Calculated properties

KV(HPO3)2 [Cmc21] by r2SCAN+U => elastic constant (C44) 14.9 GPa, elastic constant (C55) 14.9 GPa, elastic constant (C66) 49.5 GPa
CrFe2Ni6 [Fmmm] by r2SCAN => states at the Fermi level per eV per atom of its element (Cr 3d) 0.68, states at the Fermi level per eV per atom of its element (Fe 3d) 0.69, states at the Fermi level per eV per atom of its element (Ni 3d) 0.64